Crystal	System	Method	Remark	Result
oxygen vacancy in amorphous mixed In–Ga oxide, metal ratio In:Ga = 1:5	simulation cell of 180 atoms, sample ID 2	DD-PBE0 + transition-state theory with r2SCAN prefactors	a learned potential made the glass; not checked against measurements	diffusion activation energy of the defect (charge state +2, 100–400 °C) 1.45 eV; base-10 logarithm of the diffusivity prefactor D_0 in cm²/s in the +2 charge state, 100–400 °C -2.4
H interstitial in amorphous In-Zn-O (In:Zn = 2:1)	simulation cell of 168 atoms, sample ID 4	HSE06 (relaxed in HSE06) + transition-state theory with r2SCAN prefactors	a learned potential made the glass; the activation energy is too high, to judge by measurements	diffusion activation energy of the defect (charge state +1, 100–400 °C) 1.36 eV; base-10 logarithm of the diffusivity prefactor D_0 in cm²/s in the +1 charge state, 100–400 °C -1.3
H interstitial in amorphous In-Ga-O (In:Ga = 1:2)	simulation cell of 180 atoms, sample ID 4	r2SCAN + transition-state theory	a learned potential made the glass; the activation energy is too high, to judge by measurements	diffusion activation energy of the defect (charge state +1, 100–400 °C) 1.44 eV; base-10 logarithm of the diffusivity prefactor D_0 in cm²/s in the +1 charge state, 100–400 °C -1.9
H_i in amorphous InGaZnO4 with a low mass density of 5.24 g/cm³	simulation cell of 168 atoms, sample ID 6	HSE06 + transition-state theory with r2SCAN prefactors	a learned potential made the glass; the activation energy is too high, to judge by measurements	diffusion activation energy of the defect (charge state +1, 100–400 °C) 1.44 eV; base-10 logarithm of the diffusivity prefactor D_0 in cm²/s in the +1 charge state, 100–400 °C -1.5
an O vacancy in amorphous In-Ga-Zn oxide (In:Ga:Zn = 3:1:1)	mean over samples	DD-PBE0 + transition-state theory with r2SCAN prefactors	a learned potential made the glass; not checked against measurements	diffusion activation energy of the defect (charge state +2, 100–400 °C) 1.35 eV
oxygen vacancy in amorphous mixed Ga–Zn oxide, metal ratio Ga:Zn = 2:1	simulation cell of 168 atoms, sample ID 1	HISS + transition-state theory with r2SCAN prefactors	a learned potential made the glass; not checked against measurements	diffusion activation energy of the defect (charge state +2, 100–400 °C) 2.30 eV; base-10 logarithm of the diffusivity prefactor D_0 in cm²/s in the +2 charge state, 100–400 °C -1.3
interstitial H in a non-crystalline In-Ga-Zn mixed oxide (In:Ga:Zn = 2:3:1 by moles of metal)	sample average	DD-PBE0 + transition-state theory with r2SCAN prefactors	a learned potential made the glass; the activation energy is too high, to judge by measurements	diffusion activation energy of the defect (charge state +1, 100–400 °C) 1.34 eV
amorphous In2O3 containing an H_i defect	simulation cell of 180 atoms, sample ID 6	DD-PBE0 + transition-state theory with r2SCAN prefactors	a learned potential made the glass; the activation energy is too high, to judge by measurements	diffusion activation energy of the defect (charge state +1, 100–400 °C) 1.33 eV; base-10 logarithm of the diffusivity prefactor D_0 in cm²/s in the +1 charge state, 100–400 °C -1.5
interstitial H in amorphous In-Ga-Zn oxide (In:Ga:Zn = 10:1:1)	177-atom sample no. 7	HISS + transition-state theory with r2SCAN prefactors	a learned potential made the glass; the activation energy is too high, to judge by measurements	diffusion activation energy of the defect (charge state +1, 100–400 °C) 1.51 eV; base-10 logarithm of the diffusivity prefactor D_0 in cm²/s in the +1 charge state, 100–400 °C -0.9
H interstitial in amorphous In-Zn-O (In:Zn = 1:2)	simulation cell of 156 atoms, sample ID 7	HSE06 (relaxed in HSE06) + transition-state theory with r2SCAN prefactors	a learned potential made the glass; the activation energy is too high, to judge by measurements; a lower path may be missing	diffusion activation energy of the defect (charge state +1, 100–400 °C) 1.21 eV; base-10 logarithm of the diffusivity prefactor D_0 in cm²/s in the +1 charge state, 100–400 °C -0.9
interstitial H in a non-crystalline In-Ga-Zn mixed oxide (In:Ga:Zn = 2:1:3 by moles of metal)	simulation cell of 162 atoms, sample ID 3	HSE06 + transition-state theory with r2SCAN prefactors	a learned potential made the glass; the activation energy is too high, to judge by measurements	diffusion activation energy of the defect (charge state +1, 100–400 °C) 1.20 eV; base-10 logarithm of the diffusivity prefactor D_0 in cm²/s in the +1 charge state, 100–400 °C -1.2
a-Ga2O3 containing one V_O	simulation cell of 180 atoms, sample ID 4	HSE06 + transition-state theory with r2SCAN prefactors	a learned potential made the glass; not checked against measurements; corrected for the glass's own relaxation; a lower path may be missing	diffusion activation energy of the defect (charge state +2, 100–400 °C) 1.53 eV; base-10 logarithm of the diffusivity prefactor D_0 in cm²/s in the +2 charge state, 100–400 °C -1.5
O vacancy in amorphous In–Ga–Zn–O with a cation ratio In:Ga:Zn of 1:1:2	simulation cell of 162 atoms, sample ID 1	r2SCAN + transition-state theory	a learned potential made the glass; not checked against measurements; corrected for the glass's own relaxation	diffusion activation energy of the defect (charge state +2, 100–400 °C) 1.22 eV; base-10 logarithm of the diffusivity prefactor D_0 in cm²/s in the +2 charge state, 100–400 °C -2.7
O vacancy in amorphous In–Ga–Zn–O with a cation ratio In:Ga:Zn of 3:2:1	simulation cell of 174 atoms, sample ID 7	DD-PBE0 + transition-state theory with r2SCAN prefactors	a learned potential made the glass; not checked against measurements	diffusion activation energy of the defect (charge state +2, 100–400 °C) 1.10 eV; base-10 logarithm of the diffusivity prefactor D_0 in cm²/s in the +2 charge state, 100–400 °C -1.9
oxygen vacancy in amorphous mixed In–Ga oxide, metal ratio In:Ga = 3:1	simulation cell of 180 atoms, sample ID 2	HSE06 + transition-state theory with r2SCAN prefactors	a learned potential made the glass; not checked against measurements	diffusion activation energy of the defect (charge state +2, 100–400 °C) 1.72 eV; base-10 logarithm of the diffusivity prefactor D_0 in cm²/s in the +2 charge state, 100–400 °C -0.6
oxygen vacancy in amorphous mixed In–Ga oxide, metal ratio In:Ga = 2:1	sample average	HSE06 (relaxed in HSE06) + transition-state theory with r2SCAN prefactors	a learned potential made the glass; not checked against measurements	diffusion activation energy of the defect (charge state +2, 100–400 °C) 1.31 eV
interstitial H in a non-crystalline In-Ga-Zn mixed oxide (In:Ga:Zn = 2:1:1 by moles of metal)	simulation cell of 171 atoms, sample ID 1	HSE06 + transition-state theory with r2SCAN prefactors	a learned potential made the glass; the activation energy is too high, to judge by measurements	diffusion activation energy of the defect (charge state +1, 100–400 °C) 1.10 eV; base-10 logarithm of the diffusivity prefactor D_0 in cm²/s in the +1 charge state, 100–400 °C -1.1
H interstitial in amorphous Ga-Zn-O (Ga:Zn = 1:5)	sample average	DD-PBE0 + transition-state theory with r2SCAN prefactors	a learned potential made the glass; the activation energy is too high, to judge by measurements	diffusion activation energy of the defect (charge state +1, 100–400 °C) 1.27 eV
interstitial H in amorphous In-Ga-Zn oxide (In:Ga:Zn = 5:1:3)	168-atom sample no. 5	HSE06 (relaxed in HSE06) + transition-state theory with r2SCAN prefactors	a learned potential made the glass; the activation energy is too high, to judge by measurements	diffusion activation energy of the defect (charge state +1, 100–400 °C) 1.63 eV; base-10 logarithm of the diffusivity prefactor D_0 in cm²/s in the +1 charge state, 100–400 °C 0.0
H interstitial in amorphous Ga-Zn-O (Ga:Zn = 1:2)	simulation cell of 156 atoms, sample ID 4	HSE06 + transition-state theory with r2SCAN prefactors	a learned potential made the glass; the activation energy is too high, to judge by measurements	diffusion activation energy of the defect (charge state +1, 100–400 °C) 1.30 eV; base-10 logarithm of the diffusivity prefactor D_0 in cm²/s in the +1 charge state, 100–400 °C -1.3
O vacancy in amorphous In–Ga–Zn–O with a cation ratio In:Ga:Zn of 3:1:2	sample average	HISS + transition-state theory with r2SCAN prefactors	a learned potential made the glass; not checked against measurements	diffusion activation energy of the defect (charge state +2, 100–400 °C) 1.59 eV
H interstitial in amorphous In-Zn-O (In:Zn = 5:1)	simulation cell of 174 atoms, sample ID 5	HSE06 + transition-state theory with r2SCAN prefactors	a learned potential made the glass; the activation energy is too high, to judge by measurements	diffusion activation energy of the defect (charge state +1, 100–400 °C) 1.35 eV; base-10 logarithm of the diffusivity prefactor D_0 in cm²/s in the +1 charge state, 100–400 °C -0.4
oxygen vacancy in amorphous mixed In–Zn oxide, metal ratio In:Zn = 1:1	simulation cell of 162 atoms, sample ID 6	HISS + transition-state theory with r2SCAN prefactors	a learned potential made the glass; not checked against measurements	diffusion activation energy of the defect (charge state +2, 100–400 °C) 1.18 eV; base-10 logarithm of the diffusivity prefactor D_0 in cm²/s in the +2 charge state, 100–400 °C -2.1
interstitial H in a non-crystalline In-Ga-Zn mixed oxide (In:Ga:Zn = 1:2:1 by moles of metal)	simulation cell of 171 atoms, sample ID 2	HSE06 + transition-state theory with r2SCAN prefactors	a learned potential made the glass; the activation energy is too high, to judge by measurements	diffusion activation energy of the defect (charge state +1, 100–400 °C) 1.36 eV; base-10 logarithm of the diffusivity prefactor D_0 in cm²/s in the +1 charge state, 100–400 °C -1.6